First-principles data

- Co2GeZn (P4/mmm, tetragonal), (110) slab, 4.0 Å film: HISS near-Fermi-level density of states (DOS, window half-width ≈ 0.2 eV) 0.247 states/eV per atom, spin polarization near EF 20.23 %, largest atomic spin magnetic moment 1.955 Bohr magnetons